* Σ5 (310)[001] symmetric tilt grain boundary in CsCl-type NiAl, tensile test normal to the boundary, 0 K, zero in-plane strain, 112-site bicrystal, min. width 5.7 Å, GB separation 13 Å, 450 eV cutoff, strain defined on the clean bicrystal length: r²SCAN (remark: not fully relaxed) radius of the largest cavity at a strain of 24%, from its centre to the nearest nucleus 3.3 Å, maximum lateral displacement between neighbouring atoms at 24% strain 2.7 Å
* Σ9 (221)[1-10] symmetric tilt GB in fcc Cu with substitutional Te, 80-site bicrystal (narrowest width 5.1 Å, GBs 12 Å apart) with one Te per 0.39 nm² of GB, stretched normal to the GB plane at 0 K with the lateral cell vectors frozen, strain defined with respect to the clean GB cell's length: r²SCAN (remark: not fully relaxed) radius of the largest cavity at a strain of 21%, from its centre to the nearest nucleus 3.0 Å, maximum lateral displacement between neighbouring atoms at 21% strain 1.9 Å